PET-OMat-S (machine-learned potential) run on ZrPtS2Se2, sheet (remark: without LO-TO splitting) finished: highest zone-center phonon = 358 cm⁻¹
r2SCAN run on AlNi4Ti (space group F-43m) finished: density = 7.175 g/cm³, mean distance to the nearest neighbour = 2.463 Å, lattice constant a = 6.593 Å, mean distance from the Ni site to its 6 nearest neighbours = 2.331 Å